Simulation summary

Crystal, Symmetry, System, Method, Remark, Result
MoPt5, #65, -, EAM (force field), -, minimum optical phonon frequency ω_min at the Γ point (imaginary modes negative) 83.37 1/cm
PdPt3Ge2, #26, "V_{Pt}^{0} (site 1 of 3), simulation box of 24 atoms", r2SCAN, -, average displacement of first-nearest-neighbor atoms away from the defect site -0.141 Å; maximum host-atom displacement Δr_max 0.324 Å
Ca2AgN, #63, "(001) surface, 14.6 Å thick film", MS0, doubtful: it includes the strain energy of another functional's geometry, surface energy γ 0.60 J m-2
YGaGe, #156, -, HSE06, -, theoretical band-gap energy 0.00 eV
CoAlF6, R-3, "(10-10) surface, 4.3 Å film", HSE06, "doubtful: the cells may differ in a second way, such as a distortion that only some of them made, so their differences needn't come from the stated change", EA 7.74 eV
MgRuIrGe, F-43m, "neutral Ge vacancy, 32-atom cell, from the pure elements", PBEsol, -, formation energy E_f 4.89 eV
Nb2Se, -, "W_{Nb} (13-fold site) in a sheet, sublattice concentration 1/16", r2SCAN, -, lattice parameter a 3.383 Å; thickness between the outermost atoms 7.232 Å; average nearest-neighbor distance at the 13-coordinate dopant site 2.978 Å; relative change in area per atom -0.536 %
HfZrTaS6, #8, -, LDA, -, theoretical band-gap energy 0.00 eV